{"compound": "non-polar orthorhombic (Pbcn) HfO2 with Ti on 12.5% of the cation sites", "system": "clamped to the polar phase's (111) plane at +2% biaxial strain, in its own lowest orientation, one quasi-random Hf28Ti4O64 cell", "method": "r2SCAN+rVV10", "remark": "not checked against measurements", "energy above the polar Pca2_1 film [meV per formula unit]": 16.3}